Simulation summary

Compound & Case & Theory & Remark & Result \\
\hline
COOH* fragmentation step giving CO* + OH* on an Rh(100) slab & - & rev-vdW-DF2 & this method missed its lab check; the saddle is mainly another motion than the bond's breaking & energy barrier for the surface reaction from the adsorbed initial state 0.59 eV \\
reaction tmeda* → CH3N(CH2)CH2CH2N(CH3)CH3* + H* on Al-terminated Ni2Al3(10-11) & tmeda: tetramethylethylenediamine & r2SCAN+rVV10//rev-vdW-DF2 & the same calculation in rev-vdW-DF2 missed its lab check & energy barrier for the surface reaction from the adsorbed initial state 1.37 eV; E$_{a}$,app (from the gas-phase reactant) -0.39 eV \\
the reaction CF* → C* + F* on Ru(0001) precovered with 3.9 C per nm² & 1.02 nm² cell & optB88-vdW//rev-vdW-DF2 & the same calculation in rev-vdW-DF2 missed its lab check on clean surfaces' barriers; the layer rearranges into a higher form than its reference, and a lower one may exist; the search may have missed a lower arrangement of the layer & energy barrier for the surface reaction from the adsorbed initial state 1.31 eV; E$_{a}$ of the reverse step, with the products adsorbed apart as the reference 1.03 eV; change in transition-state energy from the clean surface, with both energies relative to the gas 0.86 eV \\
reaction ScCp3* → Sc(cyclo[CCHCHCHCH])Cp2* + H* on Al/Sc-terminated Al3Sc(111) precovered with 2.5 (Cp) per nm² & 2.03 nm² cell & rev-vdW-DF2 & this method missed its lab check on clean surfaces' barriers; the surface itself rearranges; an adsorbed state may be short-lived; only an estimate, as no saddle converged & energy barrier for the surface reaction from the adsorbed initial state 0.91 eV \\
Mo(N(CH$_{3}$)$_{2}$)4(ads) → Mo(CH$_{3}$NCH$_{2}$)(N(CH$_{3}$)$_{2}$)3(ads) + H(ads) on the Mo(321) surface precovered with 6.6 CO per nm² & 1.67 nm² cell & rev-vdW-DF2 & this method missed its lab check on clean surfaces' barriers; the layer rearranges into a higher form than its reference, and a lower one may exist & energy barrier for the surface reaction from the adsorbed initial state 0.50 eV \\
the reaction Cu(P(CH3)3)(Cp)* → Cu(P(CH3)3)* + (Cp)* on Al-terminated θ-CuAl2(001) precovered with 3.3 (Cp) per nm² & 1.83 nm² cell & r2SCAN+rVV10//rev-vdW-DF2 & the same calculation in rev-vdW-DF2 missed its lab check on clean surfaces' barriers; the barrier may be far too high, as the path may not begin at the reactant's lowest pose; the surface itself rearranges; the layer rearranges into a higher form than its reference, and a lower one may exist; the search may have missed a lower arrangement of the layer & energy barrier for the surface reaction from the adsorbed initial state 0.30 eV \\
SiH$_{3}$N(CH$_{3}$)$_{2}$* → SiH$_{2}$N(CH$_{3}$)$_{2}$* + H* over RuSi(110) in the CsCl structure type, Ru/Si-terminated, carrying 2.1 TMM/nm² & 0.97 nm² cell, tmm: trimethylenemethane & r2SCAN+rVV10//rev-vdW-DF2 & the same calculation in rev-vdW-DF2 missed its lab check on clean surfaces' barriers; an adsorbed state may be short-lived; it may split as it lands & energy barrier for the surface reaction from the adsorbed initial state 0.43 eV \\
reaction IrO(MeCp)* → IrO* + (MeCp)* on Ir(100) & - & rev-vdW-DF2 & this method missed its lab check; an adsorbate's ring lies on the surface, and has nearly left its metal & energy barrier for the surface reaction from the adsorbed initial state 0.22 eV \\
surface reaction cyclo[CH(SiI$_{2}$)CHCHCHCH]* -> cyclo[CH(SiI)CHCHCHCH]* + I* on mixed Ni–Si-terminated NiSi(010) (cell setting with b < a < c) & - & optB88-vdW//rev-vdW-DF2 & the same calculation in rev-vdW-DF2 missed its lab check; a bond is so stretched that an adsorbate may be little more than its pieces & energy barrier for the surface reaction from the adsorbed initial state 0.08 eV \\
SiCl$_{4}$(ads) → SiCl$_{3}$(ads) + Cl(ads) on Si-terminated PtSi(011), axes b < a < c, at an Pt precoverage of 10.1 nm⁻² & 1.58 nm² cell & RPBE//rev-vdW-DF2 & the reactant is unbound in this method, so this means little & energy barrier for the surface reaction from the adsorbed initial state 0.29 eV \\
reaction Co(acac)3* → Co(acac)2* + acac* on Si-terminated CoSi2(111) precovered with 4.0 Si per nm² & 1.49 nm² cell, acac: acetylacetonate & rev-vdW-DF2 & this method missed its lab check on clean surfaces' barriers; DFT didn't follow the whole path & energy barrier for the surface reaction from the adsorbed initial state 0.19 eV; E$_{a}$,app (from the gas-phase reactant) -1.06 eV \\
the reaction Si2H6* → SiH3SiH2* + H* on Si-terminated tetragonal WSi2(112) precovered with 14.5 Si per nm² & 1.24 nm² cell & RPBE//rev-vdW-DF2 & the surface itself rearranges; the layer rearranges into a lower form than its reference; an adsorbed state may be short-lived; the search may have missed a lower arrangement of the layer & energy barrier for the surface reaction from the adsorbed initial state 0.49 eV \\
the reaction CCHCHC* → CHCHC* + C* on Si-terminated hexagonal MoSi2(10-11) & - & rev-vdW-DF2 & this method missed its lab check & energy barrier for the surface reaction from the adsorbed initial state 1.40 eV \\
the reaction AlCl3* → AlCl2* + Cl* on Al/Rh-terminated RhAl(110) precovered with 5.9 Cl per nm² & 1.01 nm² cell & optB88-vdW//rev-vdW-DF2 & the same calculation in rev-vdW-DF2 missed its lab check on clean surfaces' barriers; an adsorbed state may be short-lived; the saddle has no imaginary mode on a rigid slab; the layer rearranges into a higher form than its reference, and a lower one may exist & energy barrier for the surface reaction from the adsorbed initial state 0.50 eV \\
surface reaction SiHCl$_{3}$_ad → SiHCl$_{2}$_ad + Cl_ad on Si-terminated NbSi$_{2}$(10-12) in the presence of 5.2 coadsorbed I per nm² & 1.53 nm² cell & optB88-vdW//rev-vdW-DF2 & the same calculation in rev-vdW-DF2 missed its lab check on clean surfaces' barriers; the surface itself rearranges & energy barrier for the surface reaction from the adsorbed initial state 1.69 eV \\
the reaction CH3C(CH2)CH3* → CH3C(CH2)CH2* + H* on Al/Cu-terminated η2-CuAl(001) (axes b < c < a) & - & RPBE//rev-vdW-DF2 & - & energy barrier for the surface reaction from the adsorbed initial state 1.13 eV; E$_{a}$,app (from the gas-phase reactant) 0.91 eV \\
SiH$_{3}$* → SiH$_{2}$* + H* on Pt(111) & - & optB88-vdW//rev-vdW-DF2 & the same calculation in rev-vdW-DF2 missed its lab check; the saddle is mainly another motion than the bond's breaking & energy barrier for the surface reaction from the adsorbed initial state 0.02 eV \\
reaction Al(N(CH$_{3}$)$_{2}$)F$_{2}$* → AlF$_{2}$* + N(CH$_{3}$)$_{2}$* on Al/Ru-terminated RuAl(110) & - & optB88-vdW//rev-vdW-DF2 & the same calculation in rev-vdW-DF2 missed its lab check & energy barrier for the surface reaction from the adsorbed initial state 0.61 eV; E$_{a}$,app (from the gas-phase reactant) -1.74 eV \\
cyclo[CH(SiCl$_{2}$)CHCHCHCH]* → Cp(ads) + SiCl$_{2}$* on the Si-terminated (110) surface of Mo$_{5}$Si$_{3}$ & - & RPBE//rev-vdW-DF2 & - & energy barrier for the surface reaction from the adsorbed initial state 0.83 eV \\
the reaction CH3CH2CH2CH3* → CH3CH2CH2CH2* + H* on Si-terminated TiSi(210) (axes b < c < a) & - & optB88-vdW//rev-vdW-DF2 & the same calculation in rev-vdW-DF2 missed its lab check & energy barrier for the surface reaction from the adsorbed initial state 1.19 eV; E$_{a}$,app (from the gas-phase reactant) 0.62 eV \\
reaction Ti(CH2)(CH3)Cp2* → Ti(CH3)Cp2* + CH2* on Si-terminated C49-TiSi2(021) (axes a < c < b) & - & rev-vdW-DF2 & this method missed its lab check & energy barrier for the surface reaction from the adsorbed initial state 0.79 eV \\
surface reaction MoOCl$_{4}$_ad → MoOCl$_{3}$_ad + Cl_ad on Si-terminated Mo$_{3}$Si(110) in the presence of 5.2 coadsorbed I per nm² & 1.35 nm² cell & RPBE//rev-vdW-DF2 & only an estimate, as no saddle converged & energy barrier for the surface reaction from the adsorbed initial state 0.35 eV \\
reaction Ni(tmeda)Cl2* → Ni(CH3N(CH3)CH2CHN(CH3)CH3)Cl2* + H* on Al/Ni-terminated NiAl(110) precovered with 7.3 CH3 per nm² & 1.64 nm² cell, tmeda: tetramethylethylenediamine & RPBE//rev-vdW-DF2 & may be bound too weakly, as this method favours another spin; the reactant is unbound in this method, so this means little & energy barrier for the surface reaction from the adsorbed initial state 2.83 eV \\
dissociation of adsorbed HCl into adsorbed Cl and H on Si-terminated TaSi$_{2}$(10-12) precovered with 5.9 Si per nm² & 1.53 nm² cell & optB88-vdW//rev-vdW-DF2 & the same calculation in rev-vdW-DF2 missed its lab check on clean surfaces' barriers; the search may have missed a lower arrangement of the layer & energy barrier for the surface reaction from the adsorbed initial state 0.12 eV; E$_{a}$ of the reverse step, with the products adsorbed apart as the reference 1.31 eV; E$_{a}$,app (from the gas-phase reactant) -0.20 eV; change in transition-state energy from the clean surface, with both energies relative to the gas -0.04 eV \\
loss of one O atom from adsorbed CH$_{3}$CH(CH$_{3}$)O to the Si/Ti-terminated Ti$_{5}$Si$_{3}$(0001) surface, leaving CH$_{3}$CHCH$_{3}$* and O* & - & r2SCAN+rVV10//rev-vdW-DF2 & the same calculation in rev-vdW-DF2 missed its lab check; run without spin, with rev-vdW-DF2's change with spin added; the program warned about an electronic state & energy barrier for the surface reaction from the adsorbed initial state 0.84 eV \\
reaction [CH$_{3}$][N]1[Si]2[N]([CH$_{3}$])[C]12[CH$_{3}$]* → cyclo[C(CH$_{3}$)(NCH$_{3}$)N(CH$_{3}$)Si]* on Ni(111) & - & optB88-vdW//rev-vdW-DF2 & the same calculation in rev-vdW-DF2 missed its lab check; further bonds break past the saddle; the top lies below the separated reactants or products & energy barrier for the surface reaction from the adsorbed initial state 0.57 eV \\
the reaction Al(CH3)2Cl* → Al(CH3)Cl* + CH3* on Al-terminated γ-TiAl(110) precovered with 6.6 I per nm² & 1.37 nm² cell & RPBE//rev-vdW-DF2 & the surface itself rearranges; the layer rearranges into a higher form than its reference, and a lower one may exist; an adsorbed state may be short-lived; the saddle has no imaginary mode on a rigid slab; may include a further rebuilding of the surface; the reactant is unbound in this method, so this means little & energy barrier for the surface reaction from the adsorbed initial state 2.95 eV \\
Ni(CO)* → Ni* + CO* on the Si-terminated NiSi$_{2}$(111) surface with 10.4 Si nm⁻² preadsorbed & 1.15 nm² cell & r2SCAN+rVV10//rev-vdW-DF2 & the same calculation in rev-vdW-DF2 missed its lab check on clean surfaces' barriers; the surface itself rearranges & energy barrier for the surface reaction from the adsorbed initial state 1.45 eV; E$_{a}$ of the reverse step, with the products adsorbed apart as the reference 0.25 eV \\
the reaction Al(N(CH3)2)2(EtCp)* → Al(N(CH3)2)(EtCp)* + N(CH3)2* on Al/Co-terminated CoAl(110) & - & optB88-vdW//rev-vdW-DF2 & the same calculation in rev-vdW-DF2 missed its lab check; an adsorbate's ring lies on the surface, and has nearly left its metal & energy barrier for the surface reaction from the adsorbed initial state 0.99 eV \\